Computed values

At the RPBE level, O substituting for N (ON) (site 2 of 4) in monoclinic Si2GeN4 (space group P2_1/m) (1 in 16) shows a M_tot per cell of 1 μB and a largest on-site spin moment of 0.409 μB.

According to WC, a neutral Al vacancy in ScAlO3 (space group R32) (40-atom cell) has a M_tot per cell of 3 μB and a largest on-site spin moment of 0.573 μB.

According to PW91, Si substituting for N (site 1 of 3) in Al2NP (space group P3m1) (1 in 9) (remark: doubtful) has a M_tot per cell of 0.262 μB and a largest on-site spin moment of 0.055 μB.

At the r²SCAN level, a neutral vacant Hf site (VHf) in tetragonal HfZrO4 (space group P-42_1m) (24-atom cell) shows a M_tot per cell of 4 μB and a largest on-site spin moment of 0.862 μB.

At the vdW-DF-C09 level, a neutral vacant W site (VW) (site 2 of 3) in orthorhombic W3MoSe8 (space group Pmm2) (24-atom cell) (remark: doubtful: the moment doesn't fit the electron count, so bands are partly filled on this k-mesh) shows a M_tot per cell of 0.685 μB and a largest on-site spin moment of 0.079 μB.

According to PBEsol, a neutral vacant In site (VIn) in rhombohedral InGaAl2O6 (space group R3) (40-atom cell) has a M_tot per cell of 2.999 μB and a largest on-site spin moment of 0.397 μB.

At the WC level, V substituting for Ti in TiO2 (space group Pnma) (1 in 8) shows a M_tot per cell of 1 μB and a largest on-site spin moment of 0.830 μB.

At the PBEsol+D3 level, a neutral Li-on-Si antisite defect (LiSi) in orthorhombic Li2SiO3 (space group Cmc2_1) (48-atom cell) shows a M_tot per cell of 3 μB and a largest on-site spin moment of 1.063 μB.

According to PBEsol, C substituting for N (CN) (site 2 of 4) in triclinic Al2TaNbN4O2 (space group P1) (25% C) has a M_tot per cell of 1 μB and a largest on-site spin moment of 0.737 μB.

According to LDA, a neutral Zn-on-In antisite defect (ZnIn) in rhombohedral InGaZnO4 (space group R3m) (28-atom cell) (remark: doubtful: a missing or small moment may come from starting with too little spin, or none) has a M_tot per cell of 0.000 μB and a largest on-site spin moment of 0.000 μB.

At the PBE level, a neutral vacant Nb site (Va_Nb) in monoclinic NbVO5 (space group Cc) (28-atom cell) (remark: doubtful: the moment doesn't fit the electron count, so bands are partly filled on this k-mesh) shows a M_tot per cell of 3.574 μB and a largest on-site spin moment of 0.678 μB.

At the PBE+D3(BJ) level, a neutral H interstitial defect (H_i) in triclinic Hf4TiS10 (space group P-1) (30-atom cell) (remark: doubtful) shows a M_tot per cell of 0.108 μB and a largest on-site spin moment of 0.030 μB.

According to PBE+D4, Cd substituting for In (CdIn) (next to 1 In and 3 Te) in trigonal In3GaTe2Se2 (space group P3m1) (1 in 12) (remark: doubtful) has a M_tot per cell of 0.339 μB and a largest on-site spin moment of 0.013 μB.

At the PBEsol level, Sb substituting for Si (SbSi) in cubic Ni2SiO4 (space group Fd-3m) (1 in 4) (remark: doubtful: the moment doesn't fit the electron count, so bands are partly filled on this k-mesh) shows a M_tot per cell of 15.12 μB and a largest on-site spin moment of 1.499 μB.

According to rVV10, C substituting for P (CP) in rhombohedral BP (space group R3m) (1 in 25) (remark: doubtful) has a M_tot per cell of 0.500 μB and a largest on-site spin moment of 0.015 μB.

At the r²SCAN level, a neutral vacant Sc site (VSc) in zinc blende ScN (space group F-43m) (32-atom cell) shows a M_tot per cell of 3 μB and a largest on-site spin moment of 0.446 μB.